Simulation summary

Task: estimate the SevenNet-0 (machine-learned potential) result for Fe13Si3 in Pm-3m.
Answer: bulk modulus 174 GPa

Task: estimate the DFT-PBEsol result for Li6CdTl5 in P3m1.
Answer: volume 20.1 Å³/atom

Task: estimate the DFT (r2SCAN) result for silver indium telluride (AgInTe2) in P-4m2.
Answer: calculated band gap 0.23 eV
Experiment gives AgInTe2 (chalcopyrite, I-42d) a band gap of 0.96 eV.

Q: What does DFT (LDA) give for zirconium monosilicide (ZrSi) in Cmmm (constrained to the TiSi lattice)?
A: The lowest optical phonon at the zone centre (negative if imaginary) is 199.0 cm⁻¹.

Q: What does DFT (LDA) give for W3Ge2Si4 in Cm (at 8 GPa)?
A: The density of states within about 0.2 eV of the Fermi level is 0.116 states/eV per atom.

Task: estimate the MACE-MPA-0 (machine-learned potential) result for BaTi2SnO6 in Fm-3m (remark: without LO-TO splitting).
Answer: top optical phonon 745 cm-1

Q: What does DFT (r2SCAN) give for Ge4WSnO8 in P2/m?
A: The density of states within about 0.4 eV of the Fermi level is 0.182 states/eV per atom.

Task: estimate the LAK result for TlSbO3 in R-3.
Answer: hole mass (harmonic mean over directions) 0.855 m_e

Q: What does MACE-MPA-0 (machine-learned potential) give for CoNi3Ge4 in R3?
A: The energy of formation is -0.20 eV/atom.

Q: What does DFT (LDA) give for bismuth arsenide (BiAs) in R3m (remark: without LO-TO splitting)?
A: The top optical phonon is 144 cm-1.

Task: estimate the PET-OMat-S (machine-learned potential) result for δ-tantalum nitride in Fm-3m.
Answer: bulk modulus 297 GPa
In the lab, TaN (phase not stated) shows a bulk modulus of 288 GPa.

Task: estimate the DFT-PBEsol result for ordered Ge1.5Si1.5N4 in C2 (uniaxial [001] strain of -2%) (remark: doubtful).
Answer: hole mass (harmonic mean over directions) 1.335 m_e